First-principles data

Q: What does r²SCAN give for a neutral V$_{\mathrm{Ba}}$ center in rhombohedral Ba1 K3 Pt8 [R3m]?
A: The vacancy-induced Δμ$_{tot}$ is 0.00 μB.

Q: What does r²SCAN give for a neutral V$_{\mathrm{Ca}}$ center in orthorhombic Ca3 Pd6 Sb5 [Pmmn]?
A: The vacancy-induced Δμ$_{tot}$ is 0.00 μB.

Q: What does r2SCAN+rVV10 give for a neutral Cu vacancy in LiCuTe [F-43m]?
A: The vacancy-induced Δμ$_{tot}$ is 0.00 μB.

Q: What does r²SCAN give for a neutral V$_{\mathrm{N}}$ center in tetragonal Ba2 N2 Zn1 [I4/mmm]?
A: The vacancy-induced Δμ$_{tot}$ is 0.00 μB.